DFT (PBEsol) gives Ta3Co3Ge2Si in #189 a magnetic moment per atom of 0.12 μB/atom.
PBE+D3(BJ) gives ordered Mg0.2Cd0.2Zn0.6S in #160 a direction-averaged hole mass mh (harmonic mean) of 0.537 m_0.